Calculated properties

crystal; symmetry; theory; result
SrNiGe2 (strontium nickel germanide); Cmcm, no. 63; r²SCAN; volume 19.7 Å³/atom
ordered Mg0.25Cd0.25Hg0.5Se; I-42m, no. 121; GGA-PBEsol; formation energy -0.53 eV/atom